DFT results

## tetragonal Ta$_5$Mo$_2$(0 0 1) surface in I4/mmm, No. 139, slab thickness = 11.4 Å
HSEsol results
DOS near E$_F$ (about ±0.2 eV): 0.557 states/eV per atom

## orthorhombic Co$_3$Si(1 1 0) surface in Cmcm, No. 63, slab thickness = 14.2 Å
r2SCAN+rVV10 results
DOS near E$_F$ (about ±0.2 eV): 0.540 states/eV per atom
spin polarisation of the electronic states near the Fermi level: -31.57 %
largest local magnetic moment (spin contribution): 1.921 μ_B